Calculated properties

Within DFT-PBE, tetragonal TbNi9Si2 (I41/amd) is found to have a lattice parameter a of 9.754 Å and a cell parameter along the c axis of 6.153 Å.
Within DFT-PBE, Mg10PdNi3 (P63/mmc) is found to have a lattice parameter a of 8.449 Å and a cell parameter along the c axis of 8.211 Å.